DFT results

When an In atom (bonded to 6 O; 3.57 Å from the defect) at an O vacancy holding two H (charge +2; as one H on metal and a hydroxyl; the missing O was bonded to 2 In and 2 Zn; nearest metals Zn at 1.9 Å, In at 2.4 Å, Zn at 2.7 Å, In at 2.7 Å and Zn at 3.1 Å) in amorphous indium zinc oxide with an atomic In:Zn ratio of 1:2 is calculated with DFT-r2SCAN (remark: not checked against measurements; a learned potential made the glass; without the cell's charged background, about 0.2 eV higher per unit of positive charge; with the core hole its sign may differ), the initial-state chemical shift of the In 1s binding energy from its mean in the defect-free film is -0.24 eV and the defect-induced initial-state shift in the In 1s binding energy of the same atom is 0.08 eV.

We ran DFT-r2SCAN on an In atom (with a share of the trapped electrons; neighbours O at 2.13, 2.14, 2.17 and 2.19 Å; nearest metal In at 2.72 Å; 1.77 Å from the defect) at an O vacancy (charge 0; the missing O was bonded to 3 In; nearest metals In at 1.8 Å, In at 2.0 Å, In at 2.5 Å, Zn at 3.4 Å and Ga at 3.5 Å) in non-crystalline In–Ga–Zn oxide with [In]:[Ga]:[Zn] = 2:3:1 (remark: not checked against measurements; a learned potential made the glass; with the core hole its sign may differ) and found that its initial-state chemical shift of the In 1s binding energy from its mean in the defect-free film is 0.32 eV and its defect-induced initial-state shift in the In 1s binding energy of the same atom is 0.31 eV.